Calculated properties

crystal	space group	case	functional	remark	result
Rb$_2$MoO$_2$S$_2$(001) surface	#15	slab thickness = 4.2 Å	sX-LDA	-	E$_{vac}$ − E$_{VBM}$ 6.05 eV
Ti$_6$Ga$_2$N	#123	neutral $\mathrm{Ga_{Ti}}$ (14-fold site), calculated in a cell of 36 atoms	HISS	-	DOS within ~0.4 eV of E$_F$ 0.633 states/eV per atom
SrCa$_2$Mg$_9$	#166	neutral $\mathrm{V_{Mg}}$ (site 3 of 3), 48 atoms per supercell, pure elements as reference	SG4	doubtful: it includes the strain energy of another functional's geometry	energy of formation 0.97 eV
Ba$_2$HgPSb	#2	neutral $\mathrm{V_{Hg}}$, calculated in a cell of 30 atoms	M05	-	calculated largest eigenvalue gap in the neighborhood of the Fermi level 1.881 eV; calculated energy gap between occupied and unoccupied states 1.881 eV
Co$_4$Ni$_4$CuRu$_5$	#6	-	r2SCAN	-	DOS within ~0.4 eV of E$_F$ 1.098 states/eV per atom; spin polarization around the Fermi energy -24.85 %; largest local spin magnetic moment μ$_{spin}$ 2.028 Bohr magnetons
HfCoSi	#62	-	HISS	-	DOS within ~0.4 eV of E$_F$ 0.478 states/eV per atom
fluorite-type PtSn2	Fm-3m	(110) surface, 9.1 Å film	vdW-DF3-opt1	-	calculated E$_g$ 0.00 eV
W$_4$Mo$_5$	#139	-	HSE06	doubtful: it includes the strain energy of another functional's geometry	heat of formation 0.00 eV/atom